Calculated properties

Compound; Space group; Case; Method; Remark; ΔEf [eV]
Ca3Ir2Ga; R-3c; neutral Ir vacancy, 24-atom cell, from the pure elements; r2SCAN+SOC; doubtful: it includes the strain energy of another functional's geometry; 1.41
ZrTiCSe; P-6m2; neutral Se vacancy (next to 6 Zr), 32-atom cell, from the pure elements; OFR2; doubtful: it includes the strain energy of another functional's geometry; 3.77
Ni₂CuAl₃; #11; neutral antisite Cu on the Ni sublattice (site 1 of 2), 24-atom cell, from the pure elements; hybrid DFT (HSE06); doubtful: it includes the strain energy of another functional's geometry; 1.07
TaWCN; #187; neutral vacancy on the Ta sublattice, 32-atom cell, from the pure elements; DFT (r2SCAN); -; 3.85
Zr2Pt2GaAl; P-6m2; neutral Ga-on-Zr antisite, 36-atom cell, from the pure elements; hybrid DFT (HSE06); doubtful: it includes the strain energy of another functional's geometry; 1.40
SrCuP; #187; neutral antisite Cu on the P sublattice, 24-atom cell, from the pure elements; MS-PBEl; doubtful: it includes the strain energy of another functional's geometry; 3.03
ordered Sn₀.₀₆₂₅Ge₀.₇₅Si₀.₁₈₇₅; #156; neutral vacancy on the Ge sublattice (site 11 of 12), 64-atom cell, from the pure elements; DFT (r2SCAN); doubtful; 2.63
TiSn₂PtSe₈; #10; neutral antisite Pt on the Se sublattice (next to 2 Sn and 1 Ti), 24-atom cell, from the pure elements; r2SCAN+rVV10; -; 1.06
V7Zn; R-3m; neutral V vacancy (next to 13 V and 1 Zn), 32-atom cell, Zn-rich; DFT (r2SCAN); -; 2.99
Sc5CuZn4; P4/mmm; neutral Sc vacancy (site 3 of 3), 40-atom cell, from the pure elements; DFT (r2SCAN); -; 2.08
ordered Hf₀.₅Zr₀.₅Se₁.₅Te₀.₅; #164; neutral vacancy on the Zr sublattice, 36-atom cell, from the pure elements; rVV10; doubtful; 4.37
TaRu3B; Pm-3m; neutral Ta interstitial, 40-atom cell, from the pure elements; hybrid DFT (HSE06); doubtful: it includes the strain energy of another functional's geometry; 4.67
TaPd₆Te; #123; neutral vacancy on the Te sublattice, 32-atom cell, from the pure elements; r2SCAN+SOC; doubtful: it includes the strain energy of another functional's geometry; 1.36
Sc3HfAl8; Cm; neutral Al vacancy (site 4 of 4), 36-atom cell, from the pure elements; DFT-PBEsol; -; 2.03
CsCdCl₂Br; #123; neutral vacancy on the Br sublattice, 40-atom cell, from the pure elements; DFT (r2SCAN); doubtful; 2.87
CrSi2-type NbGe₂; -; neutral antisite Ge on the Nb sublattice, 27-atom cell, Ge-rich; r2SCAN+D3(BJ)-ATM; -; 3.09
KTaO₃; #65; neutral vacancy on the O sublattice (site 3 of 3), 30-atom cell, from the pure elements; DFT-PBEsol; -; 6.24
Fe₆BSi₂; #157; neutral antisite B on the Si sublattice, 27-atom cell, from the pure elements; DFT (r2SCAN); -; 0.71
ScIrBi; F-43m; neutral Ir vacancy, 24-atom cell, from the pure elements; DFT-PBEsol; -; 0.80
Ga₂Al₄As₃Sb₃; #156; neutral antisite Ga on the As sublattice (next to 1 Al and 3 Ga), 48-atom cell, from the pure elements; r2SCAN+D4; -; 2.30
Zr4NiCu; P4/mcc; neutral Zr vacancy, 24-atom cell, from the pure elements; BEEF-vdW; doubtful: it includes the strain energy of another functional's geometry; 2.29
MgRh6Si4; P-6m2; neutral Rh vacancy (5-fold site), 33-atom cell, from the pure elements; PET-OMat-S (machine-learned potential); -; 2.14
Ti₂HfNb₂C₅; #160; neutral vacancy on the Hf sublattice, 40-atom cell, from the pure elements; OFR2; doubtful: it includes the strain energy of another functional's geometry; 7.56
Y4GeSnSe2; I-4m2; neutral Se-on-Ge antisite, 32-atom cell, from the pure elements; DFT-PBEsol; -; -2.15
TiAg2Cu3Al4; Cm; neutral B interstitial, 30-atom cell, from the pure elements; DFT (r2SCAN); doubtful: it includes the strain energy of another functional's geometry; 1.12
Mg6Sn5Bi; C2/m; neutral Sn interstitial, 24-atom cell, from the pure elements; PET-MAD-S 1.6 (machine-learned potential); -; 1.79
FeAlF₆; #163; neutral antisite Al on the Fe sublattice, 48-atom cell, from the pure elements; DFT-PBEsol; -; -5.60
Cd₅Zn₂S₄Se₃; #160; neutral vacancy on the Se sublattice (site 1 of 3), 42-atom cell, from the pure elements; DFT-PBEsol; -; 2.25
In₆GaSn₂; #12; neutral antisite Ga on the Sn sublattice, 27-atom cell, from the pure elements; DFT-PBEsol; -; 0.15
InGa3Al2N6; P3m1; neutral Ar interstitial, 36-atom cell, from the pure elements; revTPSS; doubtful: it includes the strain energy of another functional's geometry; 6.92
Cs2PbCl2At2; I4/mmm; neutral At-on-Cl antisite, 35-atom cell, from the pure elements; hybrid DFT (HSE06); doubtful: it includes the strain energy of another functional's geometry; 0.99
YScCu; #157; neutral vacancy on the Sc sublattice, 27-atom cell, from the pure elements; BEEF-vdW; doubtful: it includes the strain energy of another functional's geometry; 1.43